We ran HSE on Pd substituting for Ge in Cr3Ge (Pm-3n) (25% Pd) and found that its electronic density of states near the Fermi level (within about 0.4 eV) is 0.505 states/eV per atom.
We ran GGA-PBEsol on a neutral bismuth-on-strontium antisite defect (3-fold site) in Sr-Pt-Bi compound Sr8PtBi5 (I-4, #82) (periodic cell with 28 atoms) and found that its electronic density of states near the Fermi level (within about 0.4 eV) is 0.473 states/eV per atom.
We ran HSE on a neutral Zn-on-In antisite in Rh2ZnIn2 (P4/mbm) (30-atom cell) and found that its electronic density of states near the Fermi level (within about 0.4 eV) is 0.306 states/eV per atom.
When Sn substituting for Cr (next to 4 Cr and 4 Ti) in TiCr2Mn (F-43m) (1 in 16) is calculated with HSE, the electronic density of states near the Fermi level (within about 0.4 eV) is 0.519 states/eV per atom.